First-principles data

## K2Zn6O7 (P42/mnm), (001) in-plane biaxial strain of -0.8%
PBEsol results
remark: doubtful
hole mass (harmonic mean over directions): 1.099 m_e

## CrTeO6 (Pmn21), constrained to the MoTeO6 lattice
LAK results
remark: doubtful
density of states within about 0.4 eV of the Fermi level: 0.393 states/eV per atom

## Pt3SSe5 (P3m1)
rVV10 results
density of states within about 0.2 eV of the Fermi level: 0.215 states/eV per atom

## dhcp Pd (P63/mmc)
r2SCAN results
density: 11.77 g/cm³
mean distance to the nearest neighbour: 2.757 Å
lattice constant a: 2.757 Å
lattice constant c: 9.122 Å
shortest distance from Pd to another atom: 2.757 Å
experiment: Pd (Fm-3m): density = 12.02 g/cm³ (at STP)

## WRu2Co3 (P3m1)
MACE-MPA-0 (machine-learned potential) results
bulk modulus: 244 GPa

## Al3As2Sb (I-4m2)
PET-OMAD-S (machine-learned potential) results
lowest optical phonon at the zone centre (negative if imaginary): 69.46 cm⁻¹

## SnMgGe2N4 (Cm), +1.2% biaxial strain in the (001) plane
PBEsol results
volume: 14 Å³ per atom

## BaSrTi2O6 (I4mm), -2.4% biaxial strain in the (001) plane
PBE results
remark: doubtful
hole mass (harmonic mean over directions): 1.267 m_e

## Ga3Al3NSb5 (Pmm2)
LDA results
density of states within about 0.4 eV of the Fermi level: 0.139 states/eV per atom

## MgGdNi4 (F-43m)
LAK results
net magnetic moment: 1.3 μB per atom

## HfSnO4 (P21212)
PBEsol results
calculated band gap: 3.0 eV

## GaB2N2P (Cm)
GLLB-SC results
mean electron effective mass: 0.75 electron masses

## Sn3Ge2SiN8 (Pm), uniaxial [100] strain of +0.75%
PBE results
lattice constant a: 8.333 Å
lattice constant b: 3.249 Å
lattice constant c: 8.298 Å
density: 5.340 g/cm³
mean distance to the nearest neighbour: 1.897 Å
shortest distance from N to its first shell of neighbours: 1.755 Å

## MoSeTe (R3m)
PBE+D3(BJ) results
remark: without LO-TO splitting
highest zone-center phonon frequency: 316 cm⁻¹

## Si2As2O (Cmc21), (100) in-plane biaxial strain of -2.25%
r2SCAN results
calculated band gap: 1.2 eV

## wurtzite aluminum antimonide
PBEsol results
bulk modulus: 54 GPa
experiment: AlSb (F-43m): bulk modulus = 58.17 GPa